DFT results

formula & symmetry & theory & shear modulus [GPa] & tensile modulus [GPa] \\
\hline
Cu3Mn2SbO6 & C2/m & r²SCAN+U & 37 & 102 \\
HfScMnCu$_{3}$O$_{6}$ & P6$_{3}$22, no. 182 & r²SCAN+U & 40 & 110 \\